Simulation summary

Compound  Space group  System  Theory  Remark  Result
hcp magnesium  -  6 GPa  PW91  doubtful  electronic density of states near the Fermi level (within about 0.2 eV) 0.339 states/eV per atom
N₃Nb₂Ti  I4/mmm  -  LAK  -  electronic density of states near the Fermi level (within about 0.2 eV) 0.469 states/eV per atom
BiO₆Sr₂Ta  P4/mmm  -  r²SCAN  -  electronic density of states near the Fermi level (within about 0.2 eV) 0.105 states/eV per atom
HfMoS₅  I4mm  3 GPa  PBE  -  electronic density of states near the Fermi level (within about 0.2 eV) 0.510 states/eV per atom
Ni₂PdPtSi₄  Pm  (001) biaxial strain, ε = +1%  PBE  -  electronic density of states near the Fermi level (within about 0.2 eV) 0.287 states/eV per atom; strain energy per atom 1.905 meV per atom; ⟨σ∥⟩ (tension positive) 2.336 GPa
CsCl-type ruthenium aluminide  -  lattice parameters set to RuGa values  LAK  -  electronic density of states near the Fermi level (within about 0.2 eV) 0.834 states/eV per atom; mean magnitude of the group velocity on the Fermi surface 5.398 10⁵ m/s
VNiSi  F-43m  -  LDA  -  electronic density of states near the Fermi level (within about 0.2 eV) 1.343 states/eV per atom; mean magnitude of the group velocity on the Fermi surface 1.379 10⁵ m/s; spin polarisation near the Fermi level 79.84 %; maximum atom-resolved spin moment 0.848 Bohr magnetons
GeSiW  Cm  +2% biaxial strain in (001), no Poisson relaxation  LDA  -  electronic density of states near the Fermi level (within about 0.2 eV) 0.223 states/eV per atom